At the r2SCAN level, orthorhombic Pd3Rh (Pmmm, no. 47) (remark: doubtful) shows a DOS within ~0.2 eV of E_F of 0.989 states/eV per atom, a largest atomic spin magnetic moment of 1.342 Bohr magnetons and an E − E(Pmmn) of -88.58 meV/atom.